Simulation summary

Crystal & System & Theory & Remark & H–O separation at the saddle point for the bond that forms [angstrom] & Si–O separation at the saddle point for the bond that forms [angstrom] & O–H separation at the saddle point for the bond that breaks [angstrom] & Si–O separation at the saddle point for the bond that breaks [angstrom] & Lower bound on ν_imag of the transition state [cm⁻¹] & Zero-point energy correction to the transition-state energy relative to the separated reactants [eV] \\
\hline
SiOCH model surface of methylated a-SiO2 (2.8 Si-CH3/nm², 1.4 OH/nm²) & reaction O-H* + Si(nPr)(OMe)3 → O-Si(nPr)(OMe)2* + MeOH (Si(nPr)(OMe)3 = trimethoxy(propyl)silane), 1.45 nm² supercell & r²SCAN+rVV10 & one patch of a glass that a learned potential made; the saddle covers only part of the step; the slab may have a lower form & 1.04 & 2.11 & 1.46 & 1.82 & 209 & 0.06 \\